Calculated properties

HSE06 ΔSCF on r²SCAN geometries predicts that a Ga atom (with a share of the trapped electrons; neighbours O at 1.82, 1.86, 1.92 and 1.94 Å; nearest metal In at 3.01 Å; 1.99 Å from the defect) at an O vacancy (charge 0; the missing O was bonded to 1 In and 2 Ga; nearest metals Ga at 1.7 Å, Ga at 2.0 Å, In at 2.4 Å, In at 2.9 Å and Ga at 3.7 Å) in amorphous In-Ga oxide (In:Ga = 2:1) (remark: not checked against measurements; a learned potential made the glass; it may ionize in a larger cell) has a ΔBE(Ga 2p) relative to the Ga mean in the defect-free film of -0.10 eV. HSE06 on r²SCAN geometries predicts that MgZnO2 (Pmc21) with Si on 6.25% of the Mg sites (1.3×10²¹ cm⁻³) (ordered alloy, periodic array of neutral dopants, at the undoped r2SCAN lattice, no spin-orbit coupling) (remark: not checked against measurements) has a number of delocalised electrons contributed per dopant of 2 and a computed band gap of the pristine host of 3.844 eV. r²SCAN+rVV10 predicts that the etch step *RuCl2 + *Cl → RuCl3(g) (the Ru is an adatom, and takes Cl from the terrace) on Ru(10-10) whose terrace holds 1.1 Cl atoms per nm² (surface area of 0.92 nm² per cell) (remark: not checked against measurements; r2SCAN+rVV10's magnetism here may be an artefact; the open-shell product is less sure) has an E_des of the gaseous product of 6.95 eV. r²SCAN molecular dynamics gives the recoil ejection of Cl from the surface of hydrogen-terminated silicon (110) surface (one H per topmost atom) after uptake of 1.6 HCl per square nanometer (1.25 nm² slab at 0 K, outermost Cl with 1 bond to substrate Si, launched at 4.276 eV along the outward normal, single run) an angle of departure from the surface normal as the recoiling Cl2(SiH) comes clear of 40 degrees, an E∥ of Cl2(SiH) as it clears the surface of 0.16 eV, an internal (rotational + vibrational) kinetic energy of the ejected Cl2(SiH) as it comes clear of 0.34 eV, a total kinetic energy of the slab atoms at the moment the Cl2(SiH) comes clear of 0.25 eV and a maximum atomic displacement in the slab as the Cl2(SiH) clears the surface of 0.29 Å. hybrid DFT (HSE06) gives a Ta–Y defect pair (Ta_Hf–Y_Hf) in monoclinic HfO2 [P2_1/c] (charge +1, spin 1/2, about C1 symmetry, nucleus: Hf with 7 O at 2.03 to 2.29 Å, 2.14 Å from the atom with the most spin) (remark: the isotropic part lacks core polarization) a ¹⁷⁷Hf isotropic hyperfine parameter a_iso of -17.8 MHz and a dipolar ¹⁷⁷Hf hyperfine coupling constant T (A∥ = a_iso + 2T) of -0.80 MHz. DFT (r2SCAN) gives ZnO (P63mc) with Ti on 1.39% of the Zn sites (5.9×10²⁰ cm⁻³) (periodic array of neutral dopants, at the undoped r2SCAN lattice, no spin-orbit coupling) (remark: not checked against measurements; the Fermi level is uncertain) a Fermi level relative to the conduction band minimum of 1.188 eV. hybrid DFT (HSE06) gives a Ga–H defect pair (Ga_Al–H_i) in corundum (Al2O3) (charge 0, spin 1/2, about C3 symmetry, nucleus: Al with 6 O at 1.85 to 1.99 Å, 2.79 Å from the atom with the most spin, mean of 6 alike) (remark: this charge is never the stable one) a quadrupole coupling constant CQ(²⁷Al) of 1.90 MHz, a ηQ of 0.67 and a ∫(ρ↑ − ρ↓) dV over the atom's Voronoi cell of -0.001 electrons. transition-state theory on HSE06-D3(BJ)//r²SCAN+rVV10 gives the etch step Cl2(g) → Cl (on a further Ge) + Cl (on a further Ge), with the surface's Ge-Ge and Ge-Ge parted, and Ge-H formed (the first reaction of Cl2 near the Ge-Ge back bond of (*Ge)GeCl3; once the site has reacted with 2 HCl) on slab of Ge(111) whose top-layer atoms are each capped with one H (simulation cell of 1.25 nm²) (remark: r2SCAN+rVV10 missed its lab check on barriers; another bond may react more easily; its electronic state is in doubt) a decadic logarithm of the barrier-crossing frequency per vacant site in s⁻¹ from the gas at 1 Torr and 25 °C of -9.2, a decadic logarithm of the barrier-crossing frequency per vacant site in s⁻¹ from the gas at 1 Torr and 250 °C of -3.9, a decadic logarithm of the barrier-crossing frequency per vacant site in s⁻¹ from the gas at 1 Torr and 600 °C of -0.9, a log10 of the forward rate constant (s⁻¹) at 25 °C, starting from the adsorbed reactant of -3.9, a log10 of the forward rate constant (s⁻¹) at 250 °C, starting from the adsorbed reactant of 3.2 and a log10 of the forward rate constant (s⁻¹) at 600 °C, starting from the adsorbed reactant of 7.0. DFT (r2SCAN) predicts that S substituting for Co at the coincidence interface of B20 CoSi(001) with bcc Ta(110) (substituting for Co 1.8 Å from the interface plane, towards the Ta, one solute atom per 1.15 nm², matched at 6:15 surface cells, rotated by 1°, Ta strained by 2.7% and -3.2%) (remark: not checked against measurements; an idealized interface, with no sites tried inside the Ta; r2SCAN probably overstates its magnetism; the host has moments that may be an artifact; the interface was relaxed in a higher electronic state; an atom of the other material was displaced; the solute relaxes over 1 Å off that site) has an E_seg vs. substitutional solute in bulk CoSi (E_seg < 0: segregation favored) of -6.10 eV. rev-vdW-DF2 predicts that atomic H adsorbed on Al/Co-terminated CoAl(110) precovered with 4.4 AlCl per nm² (in-plane cell area 0.91 nm²) has a shortest H–Co bond length between adsorbate and surface of 1.66 Å. hybrid DFT (HSE06) gives a F–Y defect pair (F_O–Y_Hf) in zircon-type HfSiO4 (charge -1, spin 1/2, about Cs symmetry, nucleus: F with 1 Si at 1.95 Å, 1 Hf at 2.34 Å and 1 Y at 2.34 Å, part of the defect, 1.95 Å from the atom with the most spin) (remark: this charge is never the stable one) a ∫(ρ↑ − ρ↓) dV over the atom's Voronoi cell of 0.000 electrons. optB88-vdW//rev-vdW-DF2 gives the elementary reaction TiBr4* → TiBr3* + Br* on the Si-terminated (111) surface of C54-phase TiSi2 at a preadsorbed I coverage of 5.9 nm⁻² (in-plane cell area 1.36 nm²) (remark: the same calculation in rev-vdW-DF2 missed its lab check on clean surfaces' barriers; the layer has a lower arrangement that the search missed; the layer rearranges into a higher form than its reference, and a lower one may exist; any barrier to entering the layer is left out; only an estimate, as no saddle converged) an apparent activation energy relative to the gas-phase reactant of -0.38 eV. PBEsol at r²SCAN's lattice gives a C–Ti defect pair (C_O–Ti_In) in bixbyite In2O3 [Ia-3] (charge +2, C1 symmetry, local vibrational mode: the highest of 2, mainly a stretch of O-C) (remark: its lab check passed, but had no case like this) a harmonic vibrational frequency of 1059 cm⁻¹. r²SCAN+rVV10//rev-vdW-DF2 predicts that the reaction NiCl2* → NiCl* + Cl* on Ni-terminated δ-Ni2Si(100) (axes b < a < c) precovered with 13.4 Si per nm² (in-plane cell area 1.05 nm²) (remark: the same calculation in rev-vdW-DF2 missed its lab check on clean surfaces' barriers; the surface itself rearranges; it may split as it lands; the saddle is mainly another motion than the bond's breaking) has an activation barrier relative to the adsorbed reactant of 0.16 eV. DFT (r2SCAN) gives an O interstitial defect (O_i) in AlN (spin state with total moment 1 μB for defect charge +1 and 0 μB for defect charge 0) (remark: the same atoms are lower as another defect; such energies were too low in their lab check) a classical (Franck-Condon) emission energy for radiative electron capture at charge +1 of 3.08 eV and a vertical photoionization energy for hole emission from charge state +1 of 1.82 eV. harmonic transition-state theory on rev-vdW-DF2 predicts that the reaction Al(MeCp)I2* → AlI2* + (MeCp)* on Al-terminated D023-ZrAl3(110) (remark: this method missed its lab check on barriers) has a base-10 logarithm of the forward reaction rate constant in s⁻¹ at 200 °C of 11.1, a base-10 logarithm of the forward reaction rate constant in s⁻¹ at 300 °C of 11.4, a base-10 logarithm of the forward reaction rate constant in s⁻¹ at 400 °C of 11.6, a base-10 logarithm of the per-site reverse rate constant in s⁻¹ at 300 °C and unit coverages of 9.5 and a log10 of the reactive sticking coefficient at 300 °C of 0.0. r²SCAN+rVV10//rev-vdW-DF2 predicts that Hf(NH2)Cp2Cl adsorbed on Hf/N-terminated HfN(100) (remark: the same calculation in rev-vdW-DF2 missed its lab check) has a formation energy (reference states: Hf(s), CH4(g), HCl(g), NH3(g), H2(g)) of 5.30 eV. HISS predicts that interstitial H in cubic Sc2O3 [Ia-3] (net spin 0 μB at charge +1 and 1 μB at charge 0) (remark: one charge is never the lowest (negative U); this method missed its lab check) has a transition level ε(+1/0) measured from the VBM of 6.08 eV and a transition level ε(+1/0) measured down from the CBM of 0.57 eV. DFT (r2SCAN) gives an O atom (bonded to 1 Ga and 3 Zn; 3.68 Å from the defect) at interstitial H (charge +1; as a hydroxyl; nearest metals Zn at 2.4 Å, Zn at 2.5 Å, Zn at 2.5 Å, Zn at 2.6 Å and Zn at 2.8 Å) in non-crystalline Ga-Zn oxide of metal composition Ga:Zn = 1:5 (remark: such values missed their lab check; a learned potential made the glass; includes a lasting rearrangement of the glass) a ¹⁷O quadrupole coupling C_Q (eQV_zz/h) of 1.74 MHz and an asymmetry parameter η of the electric field gradient tensor of 0.34. hybrid DFT (HSE06) predicts that oxygen interstitial near the heterointerface of an amorphous ZrO2 film on amorphous SiO2 (z = 0.8 Å into a-ZrO2 (z = 0 at interface 1), nearest bonded atoms 2 O at q = +2 and 3 Zr at q = -2) (remark: one site in one model; shallow levels aren't counted; the defect moves or rebonds away from this site; its depth differs with its charge) has a q(EF = E_VBM), a-ZrO2 of 2 e and a stable charge state at the CBM of amorphous ZrO2 of -2 e. one-shot HSE06 on r²SCAN+rVV10 orbitals and geometries gives a Wulff-shaped particle of α-PbO2-type (Pbcn) GeO2 (μ_H2O − E_H2O(gas) = -1.0 eV at 0 K, bulk plus surface energy terms only) (remark: the same calculation in r2SCAN+rVV10 missed its lab check; rough under about 2 nm) an equivalent sphere diameter below which it is more stable than the rutile (P42/mnm) phase (at that phase's density) of 1.7 nm. DFT (r2SCAN) predicts that decohesion at a (111) layer of gold atoms substituting for rhodium in cubic Rh [Fm-3m] (4.0 Au atoms/nm² (1 per 4 primitive surface cells), charge-neutral supercell, cleaved between atomic layers 2.19 Å apart, Au on the relaxed cleavage surface) (remark: r2SCAN probably overstates the clean faces' magnetism) has an electron work function (of the face with Au) of 5.23 eV. HISS gives substitutional N on an O site near the amorphous HfO2/amorphous InGaZn4O7 interface (a-InGaZn4O7 side, 4.0 Å from interface 2, local coordination 1 Ga + 2 Zn) (remark: one site in one model; not converged with the cell's size; the same calculation in HSE06 missed its lab check) an effective U for charge state +2 of 1.56 eV, an effective U for charge state +1 of -0.62 eV and an effective U for charge state 0 of 0.50 eV. r²SCAN+rVV10 gives a surface Mo atom (bonded to 10 Mo, and to Br of the adsorbate; level with the adsorbate-free surface's top heavy atom; one of 4 alike) beside reacted TiBr4 (split into Br2Ti (on Mo) and 2 × Br (on Mo)) on pristine molybdenum (110) substrate (areal coverage of 0.89 per square nanometer) (remark: other products may be lower) a shortest Mo–Mo bond length of 2.66 Å, a Mo-Mo bond length (max) of 3.16 Å and a Mo–Br(ads) bond length of 2.69 Å.